With rev-vdW-DF2, we obtain for RhCl on MnP-type RhSi(011), Si-terminated, in the b < a < c axis setting (remark: some starts fell apart, so it may be short-lived) a nearest-neighbour Rh_ads–Si_surf distance of 2.20 Å, a d_min(Rh_ads-Rh_surf) of 2.69 Å and a Rh–Cl bond length in the adsorbate of 2.29 Å.